Within r2SCAN+rVV10, a surface O atom (bonded to 2 Zn, and to Mo of the adsorbate; level with the adsorbate-free surface's top heavy atom) beside intact adsorbed MoF6 on bare wurtzite ZnO(10-10) (coverage 0.75 per nm²) (remark: at best metastable, as a reacted form is lower; a bond of the surface opens) is found to have an interatomic distance between bonded O and Zn atoms of 2.06 Å and an O–Mo bond length to the adsorbate of 1.80 Å.